DFT results

| compound | space group | theory | remark | relative energy vs. I-42m ordering [meV per atom] |
|---|---|---|---|---|
| Cu2ZnGeS4 (copper zinc germanium sulfide) | Aem2, orthorhombic | hybrid DFT (HSE06) | - | 2.629 |
| AgZn2GaO4 | Aem2, orthorhombic | r2SCAN+rVV10 | doubtful: it includes the strain energy of another functional's geometry | 36.78 |